We ran PBE+D3(BJ) on a sheet of MoReSe4 [Cm] (2 layers) and found that its energy of cleavage is 0.61 J/m^2.